First-principles data

Crystal, Symmetry, Functional, net magnetization [μ_B/atom]
K2Hg2I, P63/mmc, r2SCAN+rVV10, 0.00
schafarzikite-type ZnSb₂O₄, -, r²SCAN, 0.00